HSE run on hexagonal La2O3 (space group P-3m1), N_O, charge 0, spin 1/2, on the O site with 6 La at a mean 2.73 Å, about D3d symmetry, nucleus: La with 7 O at 2.36 to 2.74 Å, 4.78 Å from the atom with the most spin, mean of 6 alike (remark: the isotropic part lacks core polarization) finished: smallest-magnitude principal value of the ¹³⁹La hyperfine tensor = 0.22 MHz, intermediate-magnitude principal value of the HFC tensor A(¹³⁹La) = 0.32 MHz, eigenvalue of the ¹³⁹La hyperfine interaction tensor with the largest absolute value = 0.90 MHz
HSE run on monoclinic ZrO2 (space group P2_1/c), La_Zr, charge 0, spin 1/2, about C1 symmetry, nucleus: La with 7 O at 2.25 to 2.44 Å, part of the defect, 2.37 Å from the atom with the most spin (remark: a lower, rearranged state exists; the isotropic part lacks core polarization) finished: smallest-magnitude principal value of the ¹³⁹La hyperfine tensor = 83.6 MHz, intermediate-magnitude principal value of the HFC tensor A(¹³⁹La) = 84.2 MHz, eigenvalue of the ¹³⁹La hyperfine interaction tensor with the largest absolute value = 201 MHz